Q: What does AFQMC on cohesion (against r2SCAN) give for InBr in No. 63?
A: The cohesive energy correction ΔE_coh from AFQMC is 0.20 eV atom⁻¹.